DFT results

At the PBE+D3(BJ) level, NbMo3S8 [Imm2, #44] shows a maximum first-shell bond length around niobium of 2.443 Å.
At the DFT (PBE) level, Hf3NbO8 [Pmm2, #25] (-1.5% uniaxial strain along [001]) shows a maximum first-shell bond length around niobium of 2.048 Å and an average Poisson strain of 0.153 %.